First-principles data

AlN in P6_3mc, No. 186, ordered alloy with Mg on 1 of 8 Al sites, wurtzite-type, uncharged Al7MgN8 cell in space group P3m1, [0001] tensile loading with all other stresses relaxed to zero by RPBE (remark: not checked against measurements; earlier instabilities weren't tested) -> ideal strength in tension (first peak of the true stress vs. strain curve) 31.6 GPa, ε_eng at peak tensile stress 14.4 %, change in ideal tensile strength relative to the pure host -11.0 %